Formula; Space group; System; Method; Remark; Formation energy per atom [eV per atom]
YNi2Pb; P6_3/mmc; -; optB88-vdW; doubtful: it includes the strain energy of another functional's geometry; -0.30
HfZrVS6; P3m1; -; MACE-MPA-0+D3(BJ) (machine-learned potential); -; -1.36
AgCuIn2; P-6m2; -; hybrid DFT (HSE06); -; 0.05
Ti10Zn8GaGe; I4/mmm; -; DFT (PBEsol); -; -0.28
CuSn2Bi; P21/m; -; DFT (PBEsol); -; 0.06
NbW2MoTe8; P3m1; -; r²SCAN+rVV10; -; -0.24
Y3GaO6; R3; -; MS1; doubtful: it includes the strain energy of another functional's geometry; -3.21
In2Ga2STe3; P3m1; -; r²SCAN+D3(BJ); -; -0.48
CrAl2; Pnma; spins ferromagnetic; SOGGA; -; -0.07
Li2CaMgBr6; R3; -; hybrid DFT (HSE06); -; -1.85
HfFeMg4; F-43m; -; SevenNet-l3i5 (machine-learned potential); not the ground state; 0.47
Sc2TaNbO8; P2; -; DFT (PBEsol); -; -3.24